LDA run on ordered In0.5Ga0.5Al2N2P (space group Cm) finished: mean density of states in a window of roughly ±0.4 eV centred on E_F = 0.076 states/eV per atom